Calculated properties

At the LAK on r²SCAN geometries level, Al-doped SiGe (F-43m, 7.3×10²⁰ cm⁻³, 3.12% of Ge sites substituted) (ordered alloy, periodic array of neutral dopants, at the undoped r2SCAN lattice, no spin-orbit coupling) (remark: the same calculation in HSE06 missed its lab check) shows a m*_opt (holes) of 0.340 m₀ and a plasma energy Ep without background dielectric screening of 1.72 eV.